{"compound": "a-In–Ga–Zn–O with cation ratio In:Ga:Zn = 2:3:1", "system": "O atom (bonded to 1 In and 2 Ga; 3.31 Å from the defect) at interstitial H (charge -1; as a hydroxyl; nearest metals Ga at 2.5 Å, Ga at 2.7 Å, In at 2.8 Å, In at 3.0 Å and Ga at 3.2 Å)", "method": "LAK on r2SCAN geometries", "remark": "such values missed their lab check; a learned potential made the glass; it may ionize in a larger cell; metals trap two of the electrons, and in HSE06 such forms are almost never as stable as charge +1", "¹⁷O quadrupole coupling constant (C_Q) [MHz]": 5.48}
{"compound": "InGaZnO4 in a low-density amorphous state at 5.53 g/cm³", "system": "O atom (bonded to 1 In and 2 Zn; 3.52 Å from the defect) at interstitial H (charge -1; as a hydroxyl; nearest metals Zn at 2.4 Å, Zn at 2.5 Å, Zn at 2.7 Å, In at 3.2 Å and Ga at 3.3 Å)", "method": "DFT (r2SCAN)", "remark": "such values missed their lab check; a learned potential made the glass; it may ionize in a larger cell; metals trap two of the electrons, and in HSE06 such forms are almost never as stable as charge +1; includes a lasting rearrangement of the glass", "¹⁷O quadrupole coupling constant (C_Q) [MHz]": 5.60, "asymmetry parameter η of the electric field gradient tensor": 0.65}
{"compound": "a-In-Zn-O (cation ratio In:Zn = 1:1)", "system": "O atom (bonded to 2 In and 2 Zn; 3.01 Å from the defect) at interstitial H (charge -1; as a hydroxyl; nearest metals Zn at 2.3 Å, In at 2.5 Å, In at 2.6 Å, In at 2.8 Å and In at 2.8 Å)", "method": "DFT (r2SCAN)", "remark": "such values missed their lab check; a learned potential made the glass; metals trap two of the electrons, and in HSE06 such forms are almost never as stable as charge +1; includes a lasting rearrangement of the glass", "¹⁷O quadrupole coupling constant (C_Q) [MHz]": 3.50, "asymmetry parameter η of the electric field gradient tensor": 0.59}
{"compound": "a-In-Ga-O (cation ratio In:Ga = 3:1)", "system": "O atom (bonded to 4 In; 2.64 Å from the defect) at an O vacancy holding one H (charge +1; as H on metal; the missing O was bonded to 3 In and 1 Ga; nearest metals In at 2.0 Å, In at 2.2 Å, In at 2.3 Å, Ga at 2.9 Å and In at 3.7 Å)", "method": "DFT (r2SCAN)", "remark": "such values missed their lab check; a learned potential made the glass", "¹⁷O quadrupole coupling constant (C_Q) [MHz]": -2.54, "asymmetry parameter η of the electric field gradient tensor": 0.58}
{"compound": "amorphous In-Ga-Zn oxide (In:Ga:Zn = 3:1:2)", "system": "O atom (bonded to 1 Ga and 3 Zn at 1.83 to 2.07 Å), defect-free, quenched sample 4", "method": "LAK on r2SCAN geometries", "remark": "such values missed their lab check; a learned potential made the glass; the sign means little, as η is near 1", "¹⁷O quadrupole coupling constant (C_Q) [MHz]": 2.23}
{"compound": "a-In–Ga–Zn–O with cation ratio In:Ga:Zn = 3:1:1", "system": "O atom (bonded to 2 In and 2 Ga at 1.89 to 2.28 Å), defect-free, quenched sample 4", "method": "r2SCAN with semicore states", "remark": "such values missed their lab check; a learned potential made the glass", "¹⁷O quadrupole coupling constant (C_Q) [MHz]": 1.67}
{"compound": "a-In–Ga–Zn–O with cation ratio In:Ga:Zn = 1:3:2", "system": "O atom (bonded to 1 In and 2 Ga at 1.85 to 2.22 Å), defect-free, quenched sample 2", "method": "LAK on r2SCAN geometries", "remark": "such values missed their lab check; a learned potential made the glass", "¹⁷O quadrupole coupling constant (C_Q) [MHz]": 4.66}
{"compound": "amorphous In2O3 (a-In2O3)", "system": "O atom (bonded to 4 In at 2.10 to 2.21 Å) (the lower in coupling of 2 such), defect-free, quenched sample 4", "method": "DFT (r2SCAN)", "remark": "such values missed their lab check; a learned potential made the glass", "¹⁷O quadrupole coupling constant (C_Q) [MHz]": -1.94, "asymmetry parameter η of the electric field gradient tensor": 0.84}